Relaxed structures from a DFT study of Zr at the coincidence interface of Mo(110) with Ta-terminated WC-type TaN(0001)

They can include metastable forms and reference structures, such as a clean host or a free molecule. Learned potentials proposed many of the starting structures, and made any amorphous part.

A slab (Mo89N42Ta56Zr), relaxed in r2SCAN with the first 43 atoms held:
188
Lattice="0 7.7175 0 -13.6428 0 0 0 0 35.09" pbc="T T F"
N -2.921 0.584 13.675
N -5.828 1.098 13.682
N -8.746 1.564 13.696
N -11.68 2.104 13.707
N -0.978 2.755 13.675
N -3.889 3.339 13.678
N -6.8 3.826 13.684
N -9.723 4.302 13.704
N -12.662 4.89 13.697
N -1.952 5.534 13.675
N -4.857 6.083 13.681
N -7.773 6.551 13.688
N -10.701 7.053 13.709
N 0 7.683 13.682
Ta -1.297 1.133 15.141
Ta -12.984 3.204 15.148
Ta -2.275 3.939 15.149
Ta -0.32 6.031 15.143
Ta -11.999 0.39 15.154
Ta -4.219 1.757 15.163
Ta -7.124 2.152 15.162
Ta -10.029 2.562 15.171
Ta -5.192 4.478 15.163
Ta -8.088 4.849 15.164
Ta -11.01 5.319 15.166
Ta -3.247 6.723 15.158
Ta -6.16 7.177 15.162
Ta -9.056 7.554 15.168
Mo -5.319 0.777 17.499
Mo -13.533 0.854 17.535
Mo -8.064 0.914 17.482
Mo -10.793 0.975 17.549
Mo -6.231 3.389 17.485
Mo -0.805 3.413 17.541
Mo -8.98 3.528 17.492
Mo -4.416 5.9 17.528
Mo -7.147 6.01 17.481
Mo -9.89 6.125 17.516
Mo -2.626 0.784 17.587
Mo -3.522 3.332 17.566
Mo -11.696 3.512 17.573
Mo -12.614 6.034 17.56
Mo -1.721 5.962 17.573
Ta -12.003 0.514 6.506
Ta -1.284 1.071 6.501
Ta -4.21 1.624 6.5
Ta -7.134 2.171 6.505
Ta -10.056 2.718 6.508
Ta -12.978 3.272 6.505
Ta -2.259 3.829 6.5
Ta -5.185 4.379 6.502
Ta -8.108 4.925 6.506
Ta -11.029 5.474 6.507
Ta -0.309 6.03 6.503
Ta -3.235 6.586 6.5
Ta -6.16 7.134 6.503
Ta -9.082 7.68 6.507
N -2.911 0.523 7.968
N -5.835 1.071 7.971
N -8.758 1.614 7.976
N -11.68 2.165 7.975
N -0.961 2.725 7.97
N -3.886 3.28 7.968
N -6.809 3.824 7.972
N -9.732 4.368 7.977
N -12.655 4.924 7.974
N -1.936 5.484 7.968
N -4.86 6.035 7.969
N -7.784 6.577 7.974
N -10.706 7.125 7.976
N -13.629 7.683 7.971
Ta -12.007 0.506 9.383
Ta -1.288 1.07 9.376
Ta -4.213 1.625 9.376
Ta -7.136 2.166 9.381
Ta -10.059 2.708 9.386
Ta -12.982 3.266 9.381
Ta -2.263 3.829 9.376
Ta -5.187 4.379 9.378
Ta -8.111 4.918 9.383
Ta -11.033 5.465 9.385
Ta -0.314 6.027 9.379
Ta -3.238 6.587 9.376
Ta -6.162 7.132 9.379
Ta -9.085 7.671 9.385
N -2.913 0.534 10.819
N -5.835 1.074 10.823
N -8.758 1.602 10.832
N -11.682 2.153 10.831
N -0.964 2.729 10.821
N -3.887 3.29 10.819
N -6.809 3.822 10.825
N -9.733 4.354 10.833
N -12.657 4.916 10.827
N -1.939 5.491 10.819
N -4.861 6.042 10.821
N -7.783 6.57 10.829
N -10.707 7.111 10.833
N -13.632 7.681 10.823
Ta -12.009 0.488 12.272
Ta -1.292 1.083 12.262
Ta -4.215 1.648 12.265
Ta -7.134 2.166 12.27
Ta -10.059 2.683 12.277
Ta -12.984 3.258 12.269
Ta -2.267 3.85 12.262
Ta -5.187 4.398 12.267
Ta -8.109 4.907 12.272
Ta -11.034 5.44 12.276
Ta -0.317 6.03 12.265
Ta -3.241 6.611 12.263
Ta -6.16 7.142 12.268
Ta -9.084 7.651 12.275
Mo -4.437 2.126 19.746
Mo -9.879 2.174 19.735
Mo -7.158 2.154 19.709
Mo -10.792 4.747 19.749
Mo -8.062 4.737 19.709
Mo -5.344 4.705 19.729
Mo -8.97 7.316 19.72
Mo -6.249 7.287 19.713
Mo -1.699 2.13 19.782
Mo -12.623 2.166 19.779
Mo -13.531 4.726 19.794
Mo -2.61 4.697 19.768
Mo -11.708 7.319 19.762
Mo -3.524 7.268 19.758
Mo -0.789 7.286 19.798
Mo -13.529 0.866 21.988
Mo -10.792 0.872 21.971
Mo -8.064 0.866 21.951
Mo -5.347 0.856 21.963
Mo -2.621 0.859 21.99
Mo -11.704 3.444 21.981
Mo -8.977 3.442 21.966
Mo -6.254 3.432 21.959
Mo -3.532 3.428 21.981
Mo -0.801 3.44 21.989
Mo -12.609 6.012 21.995
Mo -9.879 6.016 21.964
Mo -7.16 6.006 21.95
Mo -4.437 5.997 21.971
Mo -1.713 6.009 21.995
Mo -12.632 2.159 24.204
Mo -9.869 2.174 24.173
Mo -7.156 2.159 24.202
Mo -4.435 2.15 24.211
Mo -1.712 2.153 24.212
Mo -13.537 4.718 24.214
Mo -10.795 4.724 24.21
Mo -8.056 4.73 24.197
Mo -5.343 4.728 24.207
Mo -2.617 4.72 24.219
Mo -11.719 7.273 24.182
Mo -8.96 7.289 24.19
Mo -6.246 7.294 24.196
Mo -3.528 7.299 24.216
Mo -0.797 7.288 24.219
Zr -10.794 0.863 26.448
Mo -6.249 3.448 26.45
Mo -7.15 6.016 26.449
Mo -13.576 0.862 26.463
Mo -8.019 0.866 26.451
Mo -5.353 0.866 26.453
Mo -2.61 0.862 26.46
Mo -3.53 3.431 26.454
Mo -0.808 3.429 26.461
Mo -11.727 3.473 26.462
Mo -8.969 3.463 26.462
Mo -12.623 5.981 26.472
Mo -9.862 5.971 26.457
Mo -4.436 6.014 26.452
Mo -1.711 5.997 26.46
Mo -4.433 2.149 28.579
Mo -12.642 2.156 28.599
Mo -9.852 2.201 28.637
Mo -7.162 2.165 28.589
Mo -1.715 2.152 28.602
Mo -13.548 4.707 28.609
Mo -10.795 4.718 28.608
Mo -8.05 4.735 28.605
Mo -5.346 4.738 28.581
Mo -2.612 4.715 28.584
Mo -11.739 7.234 28.638
Mo -8.953 7.282 28.598
Mo -6.245 7.299 28.598
Mo -3.528 7.306 28.58
Mo -0.794 7.28 28.593

A slab (Mo90N42Ta56Zr, net moment 0.4 μB), relaxed in r2SCAN with the first 43 atoms held:
189
Lattice="0 7.7175 0 -13.6428 0 0 0 0 35.09" pbc="T T F"
N -2.921 0.584 13.675
N -5.828 1.098 13.682
N -8.746 1.564 13.696
N -11.68 2.104 13.707
N -0.978 2.755 13.675
N -3.889 3.339 13.678
N -6.8 3.826 13.684
N -9.723 4.302 13.704
N -12.662 4.89 13.697
N -1.952 5.534 13.675
N -4.857 6.083 13.681
N -7.773 6.551 13.688
N -10.701 7.053 13.709
N 0 7.683 13.682
Ta -1.297 1.133 15.141
Ta -12.984 3.204 15.148
Ta -2.275 3.939 15.149
Ta -0.32 6.031 15.143
Ta -11.999 0.39 15.154
Ta -4.219 1.757 15.163
Ta -7.124 2.152 15.162
Ta -10.029 2.562 15.171
Ta -5.192 4.478 15.163
Ta -8.088 4.849 15.164
Ta -11.01 5.319 15.166
Ta -3.247 6.723 15.158
Ta -6.16 7.177 15.162
Ta -9.056 7.554 15.168
Mo -5.319 0.777 17.499
Mo -13.533 0.854 17.535
Mo -8.064 0.914 17.482
Mo -10.793 0.975 17.549
Mo -6.231 3.389 17.485
Mo -0.805 3.413 17.541
Mo -8.98 3.528 17.492
Mo -4.416 5.9 17.528
Mo -7.147 6.01 17.481
Mo -9.89 6.125 17.516
Mo -2.626 0.784 17.587
Mo -3.522 3.332 17.566
Mo -11.696 3.512 17.573
Mo -12.614 6.034 17.56
Mo -1.721 5.962 17.573
Zr -7.491 0.48 4.325
Ta -12.009 0.515 6.501
Ta -1.287 1.076 6.497
Ta -4.206 1.623 6.478
Ta -7.133 2.199 6.525
Ta -10.052 2.722 6.486
Ta -12.97 3.276 6.5
Ta -2.257 3.822 6.498
Ta -5.185 4.376 6.496
Ta -8.107 4.926 6.478
Ta -11.037 5.468 6.501
Ta -0.315 6.031 6.501
Ta -3.232 6.58 6.495
Ta -6.136 7.109 6.53
Ta -9.125 7.666 6.535
N -2.908 0.523 7.96
N -5.83 1.072 7.965
N -8.76 1.618 7.971
N -11.685 2.166 7.967
N -0.963 2.724 7.966
N -3.883 3.277 7.96
N -6.803 3.848 7.978
N -9.736 4.368 7.963
N -12.656 4.921 7.971
N -1.934 5.484 7.965
N -4.835 6.017 7.979
N -7.786 6.575 7.968
N -10.735 7.117 7.987
N -13.632 7.683 7.967
Ta -12.01 0.506 9.383
Ta -1.289 1.07 9.375
Ta -4.212 1.624 9.372
Ta -7.135 2.169 9.387
Ta -10.058 2.709 9.381
Ta -12.982 3.265 9.38
Ta -2.262 3.827 9.375
Ta -5.184 4.378 9.38
Ta -8.111 4.922 9.379
Ta -11.035 5.463 9.385
Ta -0.314 6.026 9.378
Ta -3.234 6.586 9.377
Ta -6.159 7.133 9.386
Ta -9.086 7.672 9.391
N -2.913 0.534 10.818
N -5.834 1.075 10.823
N -8.758 1.604 10.832
N -11.682 2.154 10.83
N -0.964 2.728 10.821
N -3.886 3.288 10.818
N -6.809 3.824 10.826
N -9.733 4.354 10.831
N -12.658 4.916 10.827
N -1.938 5.491 10.819
N -4.858 6.042 10.822
N -7.783 6.57 10.828
N -10.71 7.11 10.834
N -13.633 7.681 10.823
Ta -12.009 0.488 12.272
Ta -1.292 1.083 12.261
Ta -4.214 1.648 12.264
Ta -7.134 2.166 12.27
Ta -10.059 2.684 12.276
Ta -12.984 3.258 12.269
Ta -2.267 3.85 12.262
Ta -5.187 4.398 12.267
Ta -8.109 4.907 12.271
Ta -11.035 5.44 12.276
Ta -0.317 6.03 12.265
Ta -3.241 6.611 12.264
Ta -6.16 7.142 12.268
Ta -9.084 7.651 12.275
Mo -4.436 2.128 19.747
Mo -9.878 2.175 19.734
Mo -7.157 2.154 19.709
Mo -10.791 4.749 19.747
Mo -8.064 4.738 19.711
Mo -5.344 4.707 19.73
Mo -8.971 7.317 19.721
Mo -6.25 7.288 19.715
Mo -1.695 2.131 19.784
Mo -12.62 2.167 19.781
Mo -13.528 4.728 19.797
Mo -2.608 4.698 19.769
Mo -11.707 7.319 19.761
Mo -3.523 7.269 19.759
Mo -0.789 7.288 19.797
Mo -13.522 0.866 21.992
Mo -10.79 0.874 21.975
Mo -8.069 0.87 21.955
Mo -5.347 0.857 21.962
Mo -2.62 0.86 21.989
Mo -11.697 3.443 21.984
Mo -8.976 3.446 21.959
Mo -6.255 3.434 21.956
Mo -3.529 3.428 21.981
Mo -0.795 3.438 21.993
Mo -12.608 6.012 21.989
Mo -9.883 6.021 21.967
Mo -7.163 6.011 21.954
Mo -4.438 5.999 21.971
Mo -1.709 6.009 21.993
Mo -12.613 2.153 24.214
Mo -9.883 2.153 24.204
Mo -7.159 2.155 24.198
Mo -4.435 2.155 24.204
Mo -1.702 2.153 24.215
Mo -13.523 4.725 24.215
Mo -10.793 4.726 24.209
Mo -8.065 4.727 24.198
Mo -5.344 4.728 24.201
Mo -2.613 4.726 24.213
Mo -11.703 7.298 24.212
Mo -8.974 7.299 24.2
Mo -6.251 7.3 24.2
Mo -3.524 7.299 24.21
Mo -0.791 7.298 24.215
Mo -10.791 0.866 26.448
Mo -8.067 0.867 26.441
Mo -5.343 0.866 26.444
Mo -2.616 0.867 26.45
Mo -8.975 3.44 26.444
Mo -6.251 3.439 26.441
Mo -3.526 3.439 26.448
Mo -9.883 6.012 26.445
Mo -7.159 6.012 26.44
Mo -4.435 6.011 26.445
Mo -13.524 0.866 26.453
Mo -11.701 3.439 26.451
Mo -0.792 3.439 26.453
Mo -12.613 6.011 26.452
Mo -1.705 6.012 26.452
Mo -9.883 2.149 28.574
Mo -12.615 2.151 28.575
Mo -7.159 2.153 28.571
Mo -4.433 2.158 28.574
Mo -1.703 2.157 28.575
Mo -13.525 4.725 28.576
Mo -10.793 4.721 28.574
Mo -8.067 4.724 28.571
Mo -5.341 4.73 28.572
Mo -2.613 4.731 28.576
Mo -11.704 7.294 28.574
Mo -8.974 7.294 28.572
Mo -6.25 7.301 28.571
Mo -3.523 7.303 28.575
Mo -0.793 7.3 28.576
